At the PET-OMat-S (machine-learned potential) level, Na2Bi2S3Te (space group Cm) shows a volume of 26.8 Å³/atom.
At the DFT-PBE level, Mg4AuBi2Sb3 (space group Pm) shows a shortest distance from Au to its first shell of neighbours of 2.652 Å and a longest distance from Au to its first shell of neighbours of 2.767 Å.
According to DFT-PBE, Sn3Si2GeSe12 (space group P1) has a volume of 30.5 Å³/atom.
According to DFT-PBE, CoNi3Si8 (space group P4/mmm) (-1% biaxial strain in the (001) plane) has a theoretical band gap of 0.00 eV.
At the DFT-PBEsol level, Ti2GeO6 (space group C2) shows a lowest optical phonon at the zone centre (negative if imaginary) of 80.63 cm⁻¹.
According to DFT-PBE, LiAgO (space group R3m) has a density of states within about 0.4 eV of the Fermi level of 0.472 states/eV per atom.
At the PET-OMat-S (machine-learned potential) level, In3BN4 (space group Pm) shows a lowest optical phonon at the zone centre (negative if imaginary) of -470.9 cm⁻¹.
According to DFT-PBEsol, CaCo2Se4 (space group Fd-3m) has an energy of formation of -0.56 eV/atom.
At the DFT-PBEsol level, Ru3Co (space group P-6m2) (+1% biaxial strain in the (0001) plane) shows a largest spin moment on one atom of 0.000 μB and an energy relative to the unstrained cell of 6.791 meV/atom.
At the PBE+D3(BJ) level, ZrSn4S10 (space group P-3m1) (-0.8% biaxial strain in the (0001) plane) shows a strain normal to the (0001) plane of 0.592 %.
According to HSE06@PBE, GaAlAsSb (space group Pmm2) has a theoretical band gap of 0.73 eV.
According to PET-OMat-S (machine-learned potential), V2FeAu (space group P4/mmm) has an energy of formation of 0.02 eV/atom.